With LAK on r²SCAN geometries, we obtain for an In atom (bonded to 6 O at 2.10 to 2.52 Å) in amorphous indium gallium zinc oxide with an atomic ratio of In:Ga:Zn = 1:3:2 (defect-free, quenched sample 8) (remark: such values missed their lab check, which had only other elements; a learned potential made the glass) a ¹¹⁵In NQCC (C_Q) of -297 MHz.
With LAK on r²SCAN geometries, we obtain for an In atom (bonded to 6 O; 2.61 Å from the defect) at interstitial H (charge +1; as a hydroxyl; nearest metals Zn at 2.4 Å, Zn at 2.4 Å, In at 2.5 Å, In at 2.6 Å and In at 2.7 Å) in amorphous indium gallium zinc oxide with an atomic ratio of In:Ga:Zn = 2:1:3 (remark: such values missed their lab check, which had only other elements; a learned potential made the glass; the sign means little, as η is near 1) a ¹¹⁵In NQCC (C_Q) of -134 MHz.
Calculations on an In atom (bonded to 6 O at 2.10 to 2.36 Å) (the highest in coupling of 3 such) in amorphous In-Ga oxide (In:Ga = 3:1) (defect-free, quenched sample 8) with r²SCAN with semicore states (remark: such values missed their lab check, which had only other elements; a learned potential made the glass; the sign means little, as η is near 1) yield a ¹¹⁵In NQCC (C_Q) of 163 MHz.
Calculations on an In atom (bonded to 6 O; 2.94 Å from the defect) at an O vacancy with one H 4.2 Å away (charge -1; as H on metal; the missing O was bonded to 2 In and 2 Ga; the metals nearest to the vacant site are In at 1.6 Å, Zn at 1.8 Å, Ga at 1.9 Å, Ga at 3.1 Å and Ga at 3.6 Å) in amorphous indium gallium zinc oxide with an atomic ratio of In:Ga:Zn = 2:3:1 with r2SCAN (remark: such values missed their lab check, which had only other elements; a learned potential made the glass; it may ionize in a larger cell; metals trap two of the electrons, and in HSE06 such forms are almost never as stable as charge +1) yield a ¹¹⁵In NQCC (C_Q) of 145 MHz and an asymmetry ηQ of the quadrupole coupling tensor of 0.79.
Calculations on an In atom (bonded to 6 O; 3.72 Å from the defect) at an O vacancy (charge 0; the missing O was bonded to 2 In and 1 Zn; nearest metals Zn at 1.7 Å, In at 2.1 Å, In at 2.5 Å, Zn at 2.7 Å and In at 3.0 Å) in In-Zn-O in the amorphous phase (In:Zn at. ratio 5:1) with LAK on r²SCAN geometries (remark: such values missed their lab check, which had only other elements; a learned potential made the glass; it may ionize in a larger cell) yield a ¹¹⁵In NQCC (C_Q) of 225 MHz.
Calculations on an In atom (bonded to 5 O; to 6 O without the defect; 2.05 Å from the defect) at an O vacancy (charge 0; the missing O was bonded to 2 In and 2 Zn; nearest metals In at 1.7 Å, In at 2.0 Å, Zn at 2.1 Å, Zn at 2.5 Å and In at 3.6 Å) in In-Zn-O in the amorphous phase (In:Zn at. ratio 1:1) with LAK on r²SCAN geometries (remark: such values missed their lab check, which had only other elements; a learned potential made the glass) yield a ¹¹⁵In NQCC (C_Q) of 151 MHz.
Calculations on an In atom (bonded to 5 O; 3.66 Å from the defect) at an O vacancy holding one H (charge +1; as H on metal; the missing O was bonded to 2 In and 2 Zn; nearest metals In at 1.9 Å, Zn at 2.0 Å, Zn at 2.4 Å, In at 2.6 Å and Ga at 3.5 Å) in amorphous indium gallium zinc oxide with an atomic ratio of In:Ga:Zn = 5:1:3 with r2SCAN (remark: such values missed their lab check, which had only other elements; a learned potential made the glass) yield a ¹¹⁵In NQCC (C_Q) of -270 MHz and an asymmetry ηQ of the quadrupole coupling tensor of 0.62.
With LAK on r²SCAN geometries, we obtain for an In atom (bonded to 5 O and 1 H; to 6 O without the defect; 2.27 Å from the defect) at an O vacancy holding one H (charge +1; as H on metal; the missing O was bonded to 4 In; nearest metals In at 1.9 Å, In at 2.4 Å, In at 2.4 Å, In at 2.8 Å and Zn at 3.5 Å) in In-Zn-O in the amorphous phase (In:Zn at. ratio 2:1) (remark: such values missed their lab check, which had only other elements; a learned potential made the glass) a ¹¹⁵In NQCC (C_Q) of 264 MHz.
With r2SCAN, we obtain for an In atom (with a share of the trapped electrons; neighbours O at 2.22, 2.23 and 2.26 Å; nearest metal Zn at 2.87 Å; 4.03 Å from the defect) at an O vacancy holding one H (charge -1; as H on metal; the missing O was bonded to 4 Zn; nearest metals Zn at 1.7 Å, Zn at 1.8 Å, Zn at 2.3 Å, Zn at 3.2 Å and Zn at 3.4 Å) in In-Zn-O in the amorphous phase (In:Zn at. ratio 1:2) (remark: such values missed their lab check, which had only other elements; a learned potential made the glass; it may ionize in a larger cell; metals trap two of the electrons, and in HSE06 such forms are almost never as stable as charge +1; includes a lasting rearrangement of the glass; the sign means little, as η is near 1) a ¹¹⁵In NQCC (C_Q) of -232 MHz and an asymmetry ηQ of the quadrupole coupling tensor of 0.94.
Calculations on an In atom (bonded to 6 O at 2.11 to 2.35 Å) in amorphous In-Ga oxide (In:Ga = 1:2) (defect-free, quenched sample 7) with r²SCAN with semicore states (remark: such values missed their lab check, which had only other elements; a learned potential made the glass) yield a ¹¹⁵In NQCC (C_Q) of 178 MHz.
Calculations on an In atom (bonded to 5 O; 3.60 Å from the defect) at interstitial H (charge +1; as a hydroxyl; nearest metals In at 2.5 Å, Zn at 2.5 Å, In at 2.6 Å, In at 2.8 Å and In at 3.0 Å) in amorphous indium gallium zinc oxide with an atomic ratio of In:Ga:Zn = 4:1:1 with HSE06 on r²SCAN geometries (remark: such values missed their lab check, which had only other elements; a learned potential made the glass; the sign means little, as η is near 1) yield a ¹¹⁵In NQCC (C_Q) of 203 MHz.
Calculations on an In atom (bonded to 6 O; 3.77 Å from the defect) at an O vacancy (charge +2; the missing O was bonded to 2 In and 1 Ga; nearest metals Ga at 2.0 Å, In at 2.3 Å, In at 2.5 Å, Ga at 2.7 Å and In at 3.0 Å) in In-Ga-O in the amorphous phase (In:Ga at. ratio 2:1) with HSE06 on r²SCAN geometries (remark: such values missed their lab check, which had only other elements; a learned potential made the glass) yield a ¹¹⁵In NQCC (C_Q) of 294 MHz.